cubic double perovskite Sr2CdWO6 [Fm-3m, cubic] was studied in r2SCAN, where its distance to the next valence band equals 0.00 eV.